Formula; Space group; Case; Method; Remark; Result
FePt2Ga; I4/mmm; -; MACE-MPA-0 (machine-learned potential); -; "C44 64.06 GPa; Poisson's ratio from the Hill-averaged bulk and shear moduli 0.364; speed of sound (longitudinal, polycrystalline) 4.154 km s⁻¹; transverse wave speed cT in a polycrystalline solid 1.919 km s⁻¹; Debye temperature from elastic wave velocities 263.4 K"
SrCuGe; P4/nmm; neutral Cu vacancy, 24-atom cell, from the pure elements; r2SCAN; -; defect formation enthalpy ΔHf 0.82 eV
Sr3Ca3SnSi2; P-62c; -; PBEsol; -; heat of formation -0.51 eV atom⁻¹
In3GaPSb3; R3m; neutral Ga interstitial, 32-atom cell, from the pure elements; r²SCAN+SOC; doubtful: it includes the strain energy of another functional's geometry; defect formation enthalpy ΔHf 1.76 eV
Ti3Ir2Ge3; P-62m; -; r2SCAN; -; electronic DOS in a window of about ±0.4 eV centered on the Fermi energy 0.578 states/eV per atom
Ca2LaZn2Ga2; R-3m; -; HSE06; doubtful: it includes the strain energy of another functional's geometry; heat of formation -0.45 eV atom⁻¹
LaThPt4Si4; C2/m; neutral O interstitial, 30-atom cell, from the pure elements; r2SCAN; -; defect formation enthalpy ΔHf -3.11 eV
GaAl4As4Sb (100); I-4m2; film thickness 4.1 Å; SCAN+rVV10; -; electron affinity χ 3.67 eV
PtTe5; -; (100) film, about 10 Å thick, with Se for the outermost Te; PBEsol; -; electronic DOS in a window of about ±0.2 eV centered on the Fermi energy 0.535 states/eV per atom
Ga2SSeTe; Cc; As_Se, 1 out of 6; HSE06; -; "calculated largest energy gap near the Fermi level 2.219 eV; calculated E_LUMO − E_HOMO 0.000 eV"
Si4CGe3; I-42m; P_C, 1 out of 8; r2SCAN; doubtful; substitutional energy -0.41 eV
RuCuAl2 (110); Fm-3m; film thickness 10.5 Å; r2SCAN; -; electronic DOS in a window of about ±0.2 eV centered on the Fermi energy 0.398 states/eV per atom
strontium metaniobate (SrNb2O6); C2/m; -; r2SCAN; -; "a 9.995 Å; cell length b 3.868 Å; lattice parameter c 7.546 Å"
CdZn2S3 (11-20); R3m; film thickness 5.8 Å; r²SCAN+D4; -; E_vac − E_VBM 6.32 eV
LaRhIn; P31m; -; r2SCAN; -; electronic DOS in a window of about ±0.4 eV centered on the Fermi energy 0.708 states/eV per atom
Al2Cu; -; (010) film, about 8 Å thick ({110} on the underlying cubic axes), with Ru for the outermost Cu; rev-vdW-DF2; doubtful; electronic DOS in a window of about ±0.2 eV centered on the Fermi energy 0.385 states/eV per atom
copper aluminum ditelluride (CuAlTe2); I-42d; Cd_Cu, 1 out of 8; PBEsol; -; substitutional energy 0.89 eV
Ba2LaTaO6; R-3; K substituting for La, 1 in 4; r2SCAN; -; substitutional energy 9.27 eV
rutile VO2; P42/mnm; (001) surface, 5.6 Å film; PBEsol; -; "electronic DOS in a window of about ±0.2 eV centered on the Fermi energy 0.503 states/eV per atom; spin polarization around the Fermi energy 91.40 %; largest on-site spin moment 0.809 μ_B"
BaAg3Sb2; P-1; -; BEEF-vdW; -; electronic DOS in a window of about ±0.4 eV centered on the Fermi energy 0.241 states/eV per atom
Cd2Si2SbAs3; C2; -; HSE06; -; "isotropic shear modulus μ (Hill approximation) 32.99 GPa; E_VRH 84.44 GPa; E_mix (ref. CdSiAs2 and CdSiSb2, both I-42d) 15.85 meV atom⁻¹; Poisson's ratio from the Hill-averaged bulk and shear moduli 0.280; speed of sound (longitudinal, polycrystalline) 4.587 km s⁻¹; transverse wave speed cT in a polycrystalline solid 2.536 km s⁻¹"
BaCo2Si2; I4/mmm; -; PBEsol; -; heat of formation -0.52 eV atom⁻¹
Ti3Mo3Ge2Si; P31m; neutral Ti_Ge, 27 atoms per supercell, pure elements as reference; SevenNet-0 (machine-learned potential); -; defect formation enthalpy ΔHf 1.33 eV
MgInBi; Pnma; -; r2SCAN; -; calculated VBM–CBM gap 0.00 eV
La6Al7; R-3m; -; PET-OMAD-S (machine-learned potential); -; mean atomic volume 24.2 Å3/atom
YSc3Al2N6; C2/m; neutral Va_N (next to 2 Al and 4 Sc), 36-atom host supercell; HSE06; -; "calculated largest energy gap near the Fermi level 0.637 eV; calculated E_LUMO − E_HOMO 0.000 eV"
sodium yttrium chloride (Na3YCl6); R-3; -; HSE06; -; calculated VBM–CBM gap 6.85 eV
Al3PAs2; Cmc21; (100) surface, 11.9 Å film; HSE12; -; E_vac − E_VBM 6.19 eV
Cd2HgS3; P3m1; neutral Hg-on-Cd antisite (site 2 of 2), 24-atom cell; r2SCAN; -; "mean outward displacement of first-shell atoms from the defect site 0.020 Å; maximum displacement of a host atom from its unrelaxed position 0.024 Å"
SrCaIr2Si2; P4mm; Ni_Ir, 1 out of 8; r²SCAN+rVV10; doubtful: it includes the strain energy of another functional's geometry; substitutional energy 0.96 eV
Cd5SSeTe3 (010); Cm; film thickness 6.7 Å; PET-OMat-S (machine-learned potential); -; specific surface energy 0.23 J/m2
zinc hexafluorostannate (ZnSnF6); R-3; (10-10) face, film thickness 6.0 Å; BEEF-vdW; doubtful: it includes the strain energy of another functional's geometry; specific surface energy 0.57 J/m2